Simulation summary

Q: What does PBEsol on HSE06 geometries give for W on Hf's site in HfO2 (Pca21) (charge -3, spin 1/2, about C1 symmetry, nucleus: Hf with 8 O at 2.03 to 2.86 Å, 3.7 Å from the atom with the most spin) (remark: hardly checked against measurements for such a metal; the electron may be partly the host's own; the isotropic part lacks core polarization)?
A: The ¹⁷⁷Hf isotropic hyperfine parameter a_iso is 19.1 MHz and the ¹⁷⁷Hf anisotropic hyperfine parameter b (A∥ = a + 2b) is 0.83 MHz.